Computed values

Compound & System & Functional & Remark & Result \\
\hline
Cr-doped polar orthorhombic ZrO2 (Pca2₁) with Cr on 6.25% of cation sites and charge-compensating vacancies on 1.56% of O sites & fully relaxed, one Zr30Cr2O63 SQS, uniform shift-across (SA) switching path through Pbcm, O passing through the cation planes & r²SCAN & not checked against measurements & polarization reversal barrier 181.2 meV per formula unit; energy difference between the reversed and initial states at fixed dopant positions 30.2 meV per formula unit; switched charge density along c divided by two (P_s) 74.7 μC/cm² \\
polar Pca2₁ phase of HfO2 with 3.12 cat.% Si & fully relaxed, one Hf31SiO64 SQS, uniform shift-across (SA) switching path through Pbcm, O passing through the cation planes & HSE06 on r²SCAN+rVV10 geometries & not checked against measurements & polarization reversal barrier 209.4 meV per formula unit \\